At the r²SCAN level, Na₂ZnSiO₄ (sodium zinc orthosilicate) (Pc) ((001) biaxial strain, ε = -2.4%) shows a maximum first-shell bond length around silicon of 1.641 Å and an out-of-plane strain ε⊥ for the (001) orientation of 2.870 %.

According to LDA, CoAg₂Al (P3m1) (nonmagnetic calculation) has a DOS within ~0.4 eV of EF of 0.775 states/eV per atom.

According to MACE-MPA-0 (machine-learned potential), AlLuO₃ (P3̄m1) has a mean atomic volume of 10.9 Å^3/atom.

According to GGA-PBE, GaInO₃ (R3c) has a hole effective mass (harmonic mean over directions) of 1.570 mₑ.